Computed values

crystal  system  functional  remark  result
clean (0001) face of beta-Si3N4  etch step *NH + HCl(g) → Cl (on 1 Si) + *NH-H (HCl splitting its H-Cl bond; once the site has reacted with 1 HCl), 1.50 nm² cell  HSE06-D3(BJ)//r2SCAN+rVV10  the surface is metastable, as it has a lower form  calculated electronic band gap of the thin slab prior to the step, with surface states included 3.69 eV; E_HOMO (slab, before reaction, vs. vacuum) -6.71 eV; slab LUMO energy vs. vacuum before the reaction step -3.02 eV; calculated bandgap of the thin slab with surface states in the adsorbed-product configuration 3.49 eV
amorphous SiO2 with 4.1 Si-CH3 per nm²  etch step (*O)3Si(CH3) + HF(g) → (*O)2SiF(CH3) + *OH (HF breaking the Si-O back bond), at the Si that starts bonded to O at 1.61, O at 1.64, O at 1.66 and C at 1.84 Å, whose 1.66 Å bond breaks, 1.45 nm² cell  HSE06-D3(BJ)//r2SCAN+rVV10  one patch of a glass that a learned potential made; one site of one small amorphous model  calculated electronic band gap of the thin slab prior to the step, with surface states included 6.96 eV; E_HOMO (slab, before reaction, vs. vacuum) -7.94 eV; slab LUMO energy vs. vacuum before the reaction step -0.98 eV; calculated band gap of the thin slab at the transition state, including surface states 6.91 eV
Si(100)-(2×1), with one NH2 and one H on each dimer, and every NH2 on the same side of the row  etch step (*Si)2(*SiH)Si(NH2) + HF(g) → (*Si)(*SiH)SiF(NH2) + *SiH (HF breaking the Si-Si back bond), 1.18 nm² cell  HSE06-D3(BJ)//r2SCAN+rVV10  its k-points omit Γ, so the gap may be too wide  calculated electronic band gap of the thin slab prior to the step, with surface states included 1.96 eV; E_HOMO (slab, before reaction, vs. vacuum) -4.82 eV; slab LUMO energy vs. vacuum before the reaction step -2.86 eV; calculated band gap of the thin slab at the transition state, including surface states 2.04 eV
AlN(0001) with 3 OH + 1 H2O per four top-layer Al atoms, one on each  etch step *Al + *OH + HF(g) + NH3(g) → *Al-F + H2O(g) + NH3(g) (HF turning OH into H2O, with NH3 as the proton's relay), 1.00 nm² cell  HSE06-D3(BJ)//r2SCAN+rVV10  one edge is a state of the slab's back; other bonds change too; the polar slab has an unscreened field; the surface is metastable, as it has a lower form  calculated gap between the highest occupied and lowest unoccupied levels of the thin slab, surface states included, after the step and loss of any gaseous product 3.95 eV; vacuum-aligned highest occupied level of the product slab, free of gaseous products -7.57 eV; E_LUMO − E_vac of the slab (after the step, any gaseous product desorbed) -3.62 eV